DFT results

Q: What does r²SCAN give for N5 Nb1 Ti3 (Cmcm)?
A: The ρ_calc is 5.41 g/cm^3, the E_coh is 6.50 eV atom⁻¹ and the Fermi-level density of states is 0.238 per eV per atom.

Q: What does HSE06 give for Al4 Nd3 O12 Y1 (R-3c)?
A: The ρ_calc is 6.54 g/cm^3 and the energy above the convex hull of competing phases is 16 meV per atom.

Task: estimate the r²SCAN result for Nb6 O1 (C2/m).
Answer: ρ_calc 8.28 g/cm^3, energy above the convex hull of competing phases 12 meV per atom, E_coh 6.54 eV atom⁻¹ and Fermi-level density of states 0.62 per eV per atom

Q: What does r²SCAN give for Fe2 Hg3 Mn2 Rh5 (Cmme)?
A: The ρ_calc is 11.48 g/cm^3, the energy above the convex hull of competing phases is 53 meV per atom, the E_coh is 3.91 eV atom⁻¹ and the Fermi-level density of states is 0.44 per eV per atom.

Q: What does r²SCAN give for La4 N5 Zr1 (C2/m)?
A: The ρ_calc is 7.01 g/cm^3, the energy above the convex hull of competing phases is 25 meV per atom, the E_coh is 6.13 eV atom⁻¹ and the Fermi-level density of states is 0.18 per eV per atom.

Q: What does r²SCAN+rVV10 give for NaMg2Al2SbTe4 (Cm)?
A: The ρ_calc is 3.84 g/cm^3 and the E_coh is 3.24 eV atom⁻¹.

Q: What does r²SCAN give for Cr6 Cu3 K1 O12 (P-62m)?
A: The ρ_calc is 4.50 g/cm^3, the energy above the convex hull of competing phases is 41 meV per atom, the E_coh is 5.04 eV atom⁻¹ and the Fermi-level density of states is 0.54 per eV per atom.

Task: estimate the r²SCAN+U result for SrLaCuTiO6 (Pmma).
Answer: ρ_calc 6.11 g/cm^3, energy above the convex hull of competing phases 16 meV per atom and Fermi-level density of states 0.01 per eV per atom

Q: What does r²SCAN give for LaO(NO3) (Amm2)?
A: The ρ_calc is 4.56 g/cm^3 and the E_coh is 5.13 eV atom⁻¹.

Task: estimate the r²SCAN result for strontium lanthanum gallate (Cmcm).
Answer: ρ_calc 6.41 g/cm^3, energy above the convex hull of competing phases 7 meV per atom and E_coh 5.83 eV atom⁻¹
In experiments on SrLaGaO4 (K2NiF4 type, I4/mmm), the density is 6.388 g/cm³.

Task: estimate the r²SCAN+rVV10 result for Ge1 Pb1 Sn2 Te4 (R3m).
Answer: ρ_calc 6.83 g/cm^3, energy above the convex hull of competing phases 23 meV per atom and E_coh 3.25 eV atom⁻¹

Q: What does r²SCAN0 give for LiCa7Te8F48 (I4mm)?
A: The ρ_calc is 2.92 g/cm^3 and the energy above the convex hull of competing phases is 124 meV per atom.